H$_2$(ads) → 2 H(ads) on Mo(321) covered with 2.7 CH$_2$CHCH$_2$ nm⁻², surface cell area 1.11 nm²; harmonic transition-state theory on optB88-vdW//rev-vdW-DF2 (remark: the same calculation in rev-vdW-DF2 missed its lab check on clean surfaces' barriers); log10 of the forward rate constant in s⁻¹ (200 °C): 12.7; log10 of the forward rate constant in s⁻¹ (300 °C): 12.7; log10 of the forward rate constant in s⁻¹ (400 °C): 12.8; log10 of the backward rate constant in s⁻¹ (300 °C, per site at unit coverages): 3.5; log10 of the reaction probability per collision from the gas (300 °C, if the layer doesn't block it): -0.2
ZnO (P63mc) with Hf on 6.25% of the Zn sites (2.6×10²¹ cm⁻³), periodic array of neutral dopants, at the undoped r2SCAN lattice, site symmetry 3m, no spin-orbit coupling; HSE06 on r2SCAN geometries (remark: this method missed its lab check; another form is close in energy, and other methods may prefer it); calculated change in the band gap (undoped host with as many electrons in jellium): -0.489 eV; rise of the absorption edge (undoped host with as many electrons in jellium): 2.499 eV; optical effective mass (undoped host with as many electrons in jellium): 0.632 m_e; unscreened plasma energy (undoped host with as many electrons in jellium): 3.40 eV
Ge–O scission by OH⁻(aq) in the Ge(OH)$_3$-OSiH$_3$ cluster representing the oxide of SiGe, 4 additional explicit waters, etchant concentration 1 mol/L, associative mechanism, alternative to the lowest-energy path located; LC-ωPBE-D3(BJ)/SMD//B3LYP-D4 (remark: this method missed its lab check); Gibbs energy barrier at 25 °C (largest rise from the reactants or any minimum reached first): 32.6 kJ/mol
zincblende SiGe, $\mathrm{F_{i}}$–$\mathrm{Sn_{Ge}}$ pair, an ordered alloy, charge -1, C3v symmetry, local vibrational mode: the 3rd highest of 3, 2-fold degenerate, in a phonon gap; r²SCAN (remark: its lab check passed, but had no case like this; may depend on the cell's size and k-points); harmonic wavenumber: 267 cm-1
reaction Si3H8* → SiH3SiH2SiH2* + H* on Si-terminated MnP-type RhSi(011) (axes b < a < c) precovered with 4.4 CH2CHCH2 per nm², surface cell area 1.58 nm²; r2SCAN+rVV10//rev-vdW-DF2 (remark: the same calculation in rev-vdW-DF2 missed its lab check on clean surfaces' barriers; the layer rearranges into a higher form than its reference, and a lower one may exist; the clean surface was searched harder than the layer; it binds differently on the clean surface); energy of the transition state less that on the clean surface, both relative to the gas: 2.42 eV
Ru(PhEt)(chd) adsorbed on Ru(10-15) precovered with 5.9 O per nm², 1.69 nm² cell, PhEt: ethylbenzene, chd: 1,3-cyclohexadiene; rev-vdW-DF2 (remark: this method missed its lab check on clean surfaces; a bond is so stretched that an adsorbate may be little more than its pieces; the layer rearranges into a higher form than its reference, and a lower one may exist; the search may have missed a lower arrangement of the layer); adsorption energy (negative if bound): -3.28 eV
hydroxylated monoclinic HfO2(-111), with 2.3 terminal OH and 2.3 bridging OH per nm², Cl atom (bonded to Al, and to Hf of the surface) of intact adsorbed AlMeCl2, coverage 0.76 per nm²; r2SCAN ΔSCF on r2SCAN+rVV10 geometries (remark: its lab check passed, but had no case like this; a bond of the surface opens); core-level Cl 2p3/2 binding energy (from the vacuum level of the adsorbate-free surface, calibrated to one measured line): 203.75 eV
amorphous SiO$_2$ surface bearing 4.1 OH per square nanometre, etch step (*O)3SiF + HF(g) + HF(g) → (*O)2SiF2 + *OH + HF(g) (HF breaking the Si-O back bond, with a second HF as the proton's relay), initial Si site coordination: 1 F at 1.59 Å + 3 O at 1.60/1.62/1.63 Å, A$_{cell}$ = 1.45 nm²; rev-vdW-DF2//r2SCAN+rVV10 (remark: not checked against measurements; a better way to the gas may need less; one patch of a glass that a learned potential made; one site of one small amorphous model; the reference surface relaxed to a lower form; the surface is metastable, as it has a lower form); desorption energy of the gaseous product: 0.43 eV
cluster of 6 Ru atoms on Si(111) with each top Si atom bonded to one CH$_3$, most stable cluster geometry obtained, surface reaction not included; HSE06+D3(BJ)//r2SCAN+rVV10 (remark: the same calculation in r2SCAN+rVV10 missed its lab check; may include a change of the surface itself; an atom lies within the surface; the lowest form lies wholly beneath the top layer; the program warned about an electronic state; the flat form isn't level); binding energy per atom against free atoms (positive if bound): 5.80 eV; energy to split into adsorbed clusters of 4 and 2 atoms: 3.25 eV
monoclinic Ga$_2$O$_3$, $\mathrm{Ni_{Ga}}$ defect, Ga_oct site, q = -1, 2 unpaired electrons; r2SCAN + T-matrix (remark: not checked against measurements; the defect's scattering is probably a little low; a charged defect's resonance can depend on the cell's size; leaves out scattering by the defect's spin or reorientation); lowest resonant phonon-scattering frequency (sharp or broad, from the scattering phase shifts): 5.1 THz
amorphous SiOₓ with x = 1.5 (modelled as Si44O66), reaction Si-O + HCl → Si-Cl + H-O of one molecule with one Si-O bond, at one 1.66 Å bond picked for a low transition state, with the attacked Si bonded to 2 O and 2 Si, and the leaving O to 2 Si at an angle of 145° to the bond; r2SCAN+rVV10 (remark: this method missed its lab check on reaction energies; the glass is a bond-switching model); reaction energy (from the free gas and the empty glass, negative if favourable): -0.10 eV
clean CoSi$_2$(111) surface with Si–Co–Si trilayer termination, Cl atom (in Cl2Sn; bonded to Sn, and to Si of the surface; one of 2 alike) of reacted SnCl4 (split into Cl2Sn (on Co and Si) and 2 × Cl (on Co and Si)), surface coverage 0.91 nm⁻²; PBEsol ΔSCF on r2SCAN+rVV10 geometries (remark: its lab check passed, but had no case like this; other products may be lower); core-level Cl 2p3/2 binding energy (from the Fermi level, calibrated to one measured line): 198.70 eV
additional O atom in a-Ru$_{72}$B$_{28}$, mean over sampled cells, zero-point vibrations neglected; RPBE on rescaled r2SCAN geometries (remark: not checked against measurements; a most stable site has a host atom moved to another place, and a lower one may have been missed; an unconverged hop may be higher; leaves out a cell with no converged saddle; for H in metallic glasses such barriers are mostly above the measured ones; a learned potential made the glass); activation energy of diffusion: 1.59 eV
amorphous oxide with a metal composition of In:Ga:Zn = 3:2:1, Ga atom (neighbours O at 1.83, 1.89, 1.95 and 2.08 Å; H at 1.79 Å; nearest metal In at 3.06 Å; 1.79 Å from the defect) at an O vacancy holding one H (charge +1; as H on metal; the missing O was bonded to 1 In, 1 Ga and 1 Zn; nearest metals Ga at 1.8 Å, In at 2.1 Å, Zn at 2.3 Å, Ga at 3.1 Å and In at 3.7 Å); r²SCAN (remark: such values missed their lab check; a learned potential made the glass); quadrupole coupling C_Q of ⁷¹Ga: -9.1 MHz; field-gradient asymmetry η: 0.88
sapphire (Al$_2$O$_3$), $\mathrm{Ga_{Al}}$–$\mathrm{Cl_{O}}$ pair, charge 0, spin 1/2, about C1 symmetry, nucleus: Cl with 3 Al at 2.13 to 2.23 Å and 1 Ga at 2.43 Å, part of the defect, 2.43 Å from the atom with the most spin; DD-PBE0 on HSE06 geometries (remark: this charge is never the stable one; the sign means little, as η is near 1); quadrupole coupling eQVzz/h of ³⁵Cl: 14.2 MHz
the reaction Al(CH3CH(CH2)CH3)(iPr-amd)* → Al(CH3CH(CH2)CH3)* + iPr-amd* on Al/Cu-terminated η2-CuAl(001) (axes b < c < a), iPr-amd: N,N'-diisopropylacetamidinate; RPBE//rev-vdW-DF2 (remark: this method puts whole depositions too far uphill); reaction energy (each species adsorbed separately): -0.48 eV